First-principles data

* CdMnO2 in C2/m, +1.6% uniaxial strain along [100], other dimensions held: GGA-PBE magnetic moment per atom 0.00 μB/atom